Simulation summary

When LuNaO2 [R-3m, rhombohedral] is calculated with a fit to the RPA's screening (on r²SCAN's bands), the inverse screening length μ is 1.41 Å⁻¹.
We ran a fit to the RPA's screening (on r²SCAN's bands) on MgWN2 [P63/mmc] and found that its inverse screening length μ is 1.50 Å⁻¹.